DFT results

## hafnium nitride (HfN) (space group P6<sub>3</sub>/mmc), -0.75% uniaxial strain along [0001]
DFT (r2SCAN) results
cell length a: 3.148 Å
c: 5.386 Å
density ρ: 13.83 g/cm³
average distance from each atom to its closest neighbor: 2.262 Å
shortest Hf–neighbor distance in the first coordination shell: 2.262 Å
longest Hf–neighbour distance in the first coordination sphere: 2.262 Å
measured: unstrained HfN (cubic, Fm-3m): density = 13.9 g/cm³

## TiScBr<sub>6</sub> (space group R-3), on the lattice of TiGaBr6
r²SCAN+D3(BJ) results
electron spin polarization in an energy window around E<sub>F</sub>: 100 %
highest spin moment of any atom: 0.917 μ_B

## Tl2Cu2TiSe4 (space group C2/m)
DFT (r2SCAN) results
average volume per atom: 22.5 Å³ per atom

## Hf<sub>2</sub>BiN (space group R3m)
DFT (r2SCAN) results
mean density of states in a window of roughly ±0.2 eV centred on E<sub>F</sub>: 0.420 states/eV per atom
mean Fermi speed: 5.565 10⁵ m/s

## Mn3NbZn8 (space group P3m1), at 5 GPa
DFT-PBEsol results
average volume per atom: 13.1 Å³ per atom

## SrTe3 (space group P-421m)
MACE-MPA-0 (machine-learned potential) results
remark: without LO-TO splitting
maximum zone-center phonon frequency (no LO-TO splitting): 148 cm^-1

## MnPt<sub>5</sub>Zn<sub>4</sub> (space group P4/mmm)
r²SCAN+rVV10 results
average volume per atom: 14.1 Å³ per atom

## Sn3Ge3Si2 (space group R3m)
DFT-PBEsol results
mean density of states in a window of roughly ±0.2 eV centred on E<sub>F</sub>: 0.164 states/eV per atom